DFT results

compound; symmetry; case; theory; r2SCAN adsorption energy of Cl relative to that of OH [eV]
Ti4N5; I4/m; slab: large; r2SCAN; -0.47